Simulation summary

r2SCAN + T-matrix and Boltzmann transport run on 3C-SiC (F-43m), Ge on Si's site, neutral (remark: this method missed its lab check; may not be converged in the phonon mesh) finished: threshold defect concentration (lowering the lattice thermal conductivity at 300 K by 10%) = 5.2e+18 cm⁻³, threshold defect concentration (lowering the lattice thermal conductivity at 300 K by 50%) = 1.2e+20 cm⁻³